formula, symmetry, case, theory, remark, "distance from the Pt atom to its nearest neighbour, As (charge +1) [Å]", displacement of the Pt atom from the lattice site (charge +1) [Å], "distance from the Pt atom to its nearest neighbour, As (charge -1) [Å]", displacement of the Pt atom from the lattice site (charge -1) [Å]
zinc-blende GaAs, F-43m, Pt on Ga's site, r2SCAN meta-GGA, this charge state isn't settled, 2.40, 0.17, 2.40, 0.05